Computed values

At the LDA level, polar orthorhombic (Pca21) ZrO₂ with C on 1.56% of the anion sites and compensating vacancies on 1.56% of the O sites (at zero stress, Zr₃₂CO₆₂ supercell without domain walls, tensor axes: 1 long axis, 3 along P (P = 0 in fluorite)) (remark: not checked against measurements) shows a piezoelectric modulus d33 of -2.5 pm/V, a piezoelectric modulus d31 of 0.3 pm/V, a piezoelectric modulus d32 of -2.8 pm/V, a piezoelectric modulus d15 of -0.4 pm/V, a piezoelectric modulus d24 of 13.0 pm/V and a d33,f of a substrate-clamped film along the c axis of -3.32 pm/V.
According to r²SCAN, (Sr, Ge)-codoped w-GaN with Sr on 4.17% and Ge on 4.17% of cation sites (fully relaxed, single Ga₄₄Sr₂Ge₂N₄₈ SQS, single domain) (remark: the same calculation in r2SCAN+rVV10 missed its lab check) has a piezoelectric modulus d33 of 2.7 pm/V, a piezoelectric modulus d31 of -1.4 pm/V, a piezoelectric modulus d15 of -3.4 pm/V and a d33,f of a substrate-clamped film along the c axis of 1.96 pm/V.
At the GGA-PBEsol level, (Ga, Gd)-codoped w-AlN with Ga on 4.17% and Gd on 4.17% of cation sites (fully relaxed, single Al₄₄Ga₂Gd₂N₄₈ SQS, single domain) (remark: the same calculation in r2SCAN+rVV10 missed its lab check) shows a piezoelectric modulus d33 of 6.6 pm/V, a piezoelectric modulus d31 of -2.8 pm/V, a piezoelectric modulus d15 of -3.7 pm/V and a d33,f of a substrate-clamped film along the c axis of 4.74 pm/V.
At the r²SCAN+rVV10 level, wurtzite GaN with Be on 16.7% of the cation sites and Hf on 16.7% of the cation sites (stress-free, one quasi-random Ga32Be8Hf8N48 cell, single domain) (remark: this method missed its lab check) shows a piezoelectric modulus d33 of 10.1 pm/V, a piezoelectric modulus d31 of -4.0 pm/V, a piezoelectric modulus d15 of -2.2 pm/V and a d33,f of a substrate-clamped film along the c axis of 6.66 pm/V.
At the GGA-PBEsol level, Hf₀.₅Zr₀.₅O₂ (polar orthorhombic, No. 29) doped with Ge and Ce on 3.12% and 3.12% of the cation sites respectively (at zero stress, single quasirandom Hf₁₅Zr₁₅GeCeO₆₄ supercell without domain walls, tensor axes: 1 long axis, 3 along P (P = 0 in fluorite)) (remark: not checked against measurements) shows a piezoelectric modulus d33 of -2.4 pm/V, a piezoelectric modulus d31 of -3.1 pm/V, a piezoelectric modulus d32 of -2.3 pm/V, a piezoelectric modulus d15 of -3.1 pm/V, a piezoelectric modulus d24 of 9.5 pm/V and a d33,f of a substrate-clamped film along the c axis of -4.13 pm/V.
According to GGA-PBEsol, orthorhombic Pca2_1 HfO₂ with La and Si on 12.5% and 6.25% of the cation sites and compensating V_O on 3.12% of the O sites (at zero stress, single quasirandom Hf₂₆La₄Si₂O₆₂ supercell without domain walls, tensor axes: 1 long axis, 3 along P (P = 0 in fluorite)) (remark: not checked against measurements) has a piezoelectric modulus d33 of -1.5 pm/V, a piezoelectric modulus d31 of 0.4 pm/V, a piezoelectric modulus d32 of -0.9 pm/V, a piezoelectric modulus d15 of 15.6 pm/V, a piezoelectric modulus d24 of 42.8 pm/V and a d33,f of a substrate-clamped film along the c axis of -1.80 pm/V.
According to r²SCAN, (Na, Al)-codoped w-ZnO with Na on 25% and Al on 25% of cation sites (fully relaxed, single Zn₂₄Na₁₂Al₁₂O₄₈ SQS, single domain) (remark: the same calculation in r2SCAN+rVV10 missed its lab check) has a piezoelectric modulus d33 of 14.9 pm/V, a piezoelectric modulus d31 of -6.6 pm/V, a piezoelectric modulus d15 of -9.7 pm/V and a d33,f of a substrate-clamped film along the c axis of 8.16 pm/V.
According to GGA-PBEsol, HfO₂ (polar orthorhombic, No. 29) doped with Si and Ti on 6.25% and 6.25% of the cation sites respectively (at zero stress, single quasirandom Hf₂₈Si₂Ti₂O₆₄ supercell without domain walls, tensor axes: 1 long axis, 3 along P (P = 0 in fluorite)) (remark: not checked against measurements; the polar phase is strongly distorted; uncertain, as one strain is very soft) has a piezoelectric modulus d33 of -8.2 pm/V, a piezoelectric modulus d31 of -16.2 pm/V, a piezoelectric modulus d32 of 4.3 pm/V, a piezoelectric modulus d15 of -18.4 pm/V and a piezoelectric modulus d24 of 14.5 pm/V.
According to LDA, polar orthorhombic (Pca21) HfO2 with La on 3.12% of the cation sites and V on 3.12% of the cation sites (stress-free, one quasi-random Hf30LaVO64 cell, single domain, axis 1 the long one and 3 along the polarization as counted from fluorite) (remark: not checked against measurements) has a piezoelectric modulus d33 of -4.3 pm/V, a piezoelectric modulus d31 of -9.6 pm/V, a piezoelectric modulus d32 of -2.9 pm/V, a piezoelectric modulus d15 of -6.3 pm/V, a piezoelectric modulus d24 of 5.7 pm/V and a d33,f of a substrate-clamped film along the c axis of -7.07 pm/V.
At the GGA-PBEsol level, Hf₀.₅Zr₀.₅O₂ (polar orthorhombic, No. 29) doped with Sc and W on 12.5% and 6.25% of the cation sites respectively (at zero stress, single quasirandom Hf₁₃Zr₁₃Sc₄W₂O₆₄ supercell without domain walls, tensor axes: 1 long axis, 3 along P (P = 0 in fluorite)) (remark: not checked against measurements) shows a piezoelectric modulus d33 of -2.5 pm/V, a piezoelectric modulus d31 of -5.2 pm/V, a piezoelectric modulus d32 of -2.5 pm/V, a piezoelectric modulus d15 of -5.2 pm/V, a piezoelectric modulus d24 of 8.1 pm/V and a d33,f of a substrate-clamped film along the c axis of -4.63 pm/V.
According to HSE06, polar orthorhombic (Pca21) Hf₀.₅Zr₀.₅O₂ with Na on 6.25% of the cation sites and compensating vacancies on 4.69% of the O sites (at zero stress, single quasirandom Hf₁₅Zr₁₅Na₂O₆₁ supercell without domain walls, tensor axes: 1 long axis, 3 along P (P = 0 in fluorite)) (remark: not checked against measurements) has a piezoelectric modulus d33 of -0.2 pm/V, a piezoelectric modulus d31 of 8.1 pm/V, a piezoelectric modulus d32 of -7.2 pm/V, a piezoelectric modulus d15 of 7.1 pm/V, a piezoelectric modulus d24 of 12.4 pm/V and a d33,f of a substrate-clamped film along the c axis of -0.71 pm/V.
At the r²SCAN level, polar orthorhombic (Pca21) HfO2 with Sr on 3.12% of the cation sites, compensating vacancies on 1.56% of the O sites and uncompensated vacancies on 1.56% of the O sites (stress-free, one quasi-random Hf31SrO62 cell, single domain, axis 1 the long one and 3 along the polarization as counted from fluorite) (remark: not checked against measurements) shows a piezoelectric modulus d33 of -1.9 pm/V, a piezoelectric modulus d31 of -3.0 pm/V, a piezoelectric modulus d32 of -2.1 pm/V, a piezoelectric modulus d15 of -3.1 pm/V, a piezoelectric modulus d24 of 6.3 pm/V and a d33,f of a substrate-clamped film along the c axis of -3.45 pm/V.
According to r²SCAN+rVV10, wurtzite GaN alloyed with Cr at 4.17% of the cation sites (fully relaxed, single Ga₄₆Cr₂N₄₈ SQS, single domain) (remark: this method missed its lab check; the gap is narrow, which makes responses unsure; uncertain, as one strain is very soft) has a piezoelectric modulus d33 of 3.1 pm/V, a piezoelectric modulus d31 of -1.5 pm/V and a piezoelectric modulus d15 of -2.7 pm/V.
At the HSE06 level, ZrO₂ (polar orthorhombic, No. 29) doped with Ba and Mo on 3.12% and 3.12% of the cation sites respectively (at zero stress, single quasirandom Zr₃₀BaMoO₆₄ supercell without domain walls, tensor axes: 1 long axis, 3 along P (P = 0 in fluorite)) (remark: not checked against measurements; uncertain, as one strain is very soft) shows a piezoelectric modulus d33 of -3.0 pm/V, a piezoelectric modulus d31 of -13.2 pm/V, a piezoelectric modulus d32 of -0.5 pm/V, a piezoelectric modulus d15 of -9.9 pm/V and a piezoelectric modulus d24 of 8.9 pm/V.
At the r²SCAN+rVV10 level, wurtzite Zn0.67Mg0.33O with Sc on 12.5% of the cation sites and compensating vacancies on 6.25% of the cation sites (stress-free, one quasi-random Zn23Mg16Sc6O48 cell, single domain) (remark: this method missed its lab check; uncertain, as one strain is very soft; functionals disagree widely) shows a piezoelectric modulus d33 of 410.8 pm/V.
According to r²SCAN+rVV10, wurtzite ZnS alloyed with Ca at 8.33% of the cation sites (fully relaxed, single Zn₄₄Ca₄S₄₈ SQS, single domain) (remark: not checked against measurements) has a piezoelectric modulus d33 of 8.8 pm/V, a piezoelectric modulus d31 of -3.8 pm/V, a piezoelectric modulus d15 of -5.6 pm/V and a d33,f of a substrate-clamped film along the c axis of 5.36 pm/V.
According to r²SCAN+rVV10, polar orthorhombic (Pca21) Hf₀.₇₅Zr₀.₂₅O₂ with Ca on 3.12% of the cation sites and compensating vacancies on 1.56% of the O sites (at zero stress, single quasirandom Hf₂₃Zr₈CaO₆₃ supercell without domain walls, tensor axes: 1 long axis, 3 along P (P = 0 in fluorite)) (remark: not checked against measurements) has a piezoelectric modulus d33 of -2.1 pm/V, a piezoelectric modulus d31 of -1.7 pm/V, a piezoelectric modulus d32 of -2.5 pm/V, a piezoelectric modulus d15 of -2.2 pm/V, a piezoelectric modulus d24 of 6.7 pm/V and a d33,f of a substrate-clamped film along the c axis of -3.49 pm/V.
According to HSE06, ZrO₂ (polar orthorhombic, No. 29) doped with Sr and Ta on 6.25% and 12.5% of the cation sites respectively (at zero stress, single quasirandom Zr₂₆Ta₄Sr₂O₆₄ supercell without domain walls, tensor axes: 1 long axis, 3 along P (P = 0 in fluorite)) (remark: not checked against measurements) has a piezoelectric modulus d33 of -1.1 pm/V, a piezoelectric modulus d31 of -11.4 pm/V, a piezoelectric modulus d32 of -2.9 pm/V, a piezoelectric modulus d15 of -6.4 pm/V, a piezoelectric modulus d24 of 10.1 pm/V and a d33,f of a substrate-clamped film along the c axis of -4.16 pm/V.
At the r²SCAN+rVV10 level, Al-doped ferroelectric ZrO₂ (Pca21, 12.5% cation substitution, 3.12% of O sites vacant for charge compensation) with dopants filling adjacent (001) cation planes one after another (at zero stress, Zr₂₈Al₄O₆₂ supercell without domain walls, tensor axes: 1 long axis, 3 along P (P = 0 in fluorite)) (remark: not checked against measurements; the polar phase is strongly distorted; uncertain, as one strain is very soft) shows a piezoelectric modulus d33 of -1.5 pm/V, a piezoelectric modulus d31 of -3.2 pm/V, a piezoelectric modulus d32 of -2.9 pm/V, a piezoelectric modulus d15 of -3.9 pm/V and a piezoelectric modulus d24 of 17.1 pm/V.
According to GGA-PBEsol, HfO₂ (polar orthorhombic, No. 29) doped with Ba and Nb on 6.25% and 12.5% of the cation sites respectively (at zero stress, single quasirandom Hf₂₆Nb₄Ba₂O₆₄ supercell without domain walls, tensor axes: 1 long axis, 3 along P (P = 0 in fluorite)) (remark: not checked against measurements) has a piezoelectric modulus d33 of -1.6 pm/V, a piezoelectric modulus d31 of -5.3 pm/V, a piezoelectric modulus d32 of -3.9 pm/V, a piezoelectric modulus d15 of -4.8 pm/V, a piezoelectric modulus d24 of 7.1 pm/V and a d33,f of a substrate-clamped film along the c axis of -4.41 pm/V.
According to r²SCAN+rVV10, polar orthorhombic (Pca21) ZrO2 with Sc on 6.25% of the cation sites and W on 3.12% of the cation sites (stress-free, one quasi-random Zr29Sc2WO64 cell, single domain, axis 1 the long one and 3 along the polarization as counted from fluorite) (remark: not checked against measurements) has a piezoelectric modulus d33 of -2.8 pm/V, a piezoelectric modulus d31 of -3.9 pm/V, a piezoelectric modulus d32 of -3.0 pm/V, a piezoelectric modulus d15 of -3.6 pm/V, a piezoelectric modulus d24 of 8.3 pm/V and a d33,f of a substrate-clamped film along the c axis of -4.82 pm/V.
According to GGA-PBEsol, polar orthorhombic (Pca21) Hf₀.₅Zr₀.₅O₂ with Tm on 6.25% of the cation sites and compensating vacancies on 1.56% of the O sites (at zero stress, single quasirandom Hf₁₅Zr₁₅Tm₂O₆₃ supercell without domain walls, tensor axes: 1 long axis, 3 along P (P = 0 in fluorite)) (remark: not checked against measurements) has a piezoelectric modulus d33 of -2.1 pm/V, a piezoelectric modulus d31 of -1.6 pm/V, a piezoelectric modulus d32 of -2.6 pm/V, a piezoelectric modulus d15 of -2.3 pm/V, a piezoelectric modulus d24 of 8.6 pm/V and a d33,f of a substrate-clamped film along the c axis of -3.54 pm/V.